DFT results

DFT (r2SCAN) predicts that a neutral Ag-on-Pd antisite (site 2 of 5) in MnPd14Ag [P4/mmm] (32-atom cell) has a density of electronic states g(E) within roughly 0.4 eV on either side of the Fermi level of 1.028 states/eV per atom, a spin polarization near E_F of -20.48 %, a total spin moment per cell of 16.45 μB and a maximum local spin moment of 4.299 μB.